* Cu$_5$Ag$_3$ (I4/mmm): EAM (force field) VRH shear modulus G 48.69 GPa, VRH-averaged elastic modulus E 131.2 GPa, frequency of the highest optical mode at Γ in the computed cell 266.4 1/cm, VRH Poisson's ratio 0.347, v$_L$ (polycrystal) 4.676 km/s, aggregate shear-wave velocity V$_S$ 2.264 km/s
* HfTiTe4 (P-3m1), neutral Ti-on-Te antisite (next to 3 Hf), 24-atom cell: PBE+D3(BJ) near-Fermi-level density of states (DOS, window half-width ≈ 0.4 eV) 0.618 states/eV per atom
* AuTlGa (Imma): LAK (remark: doubtful: it includes the strain energy of another functional's geometry) formation energy from the elements 0.05 eV/atom
* SnSi$_5$C$_6$ (P3m1), $\mathrm{v_{Si}}^{0}$ (site 3 of 5), 48-atom cell, from the pure elements: PBEsol energy of formation 6.92 eV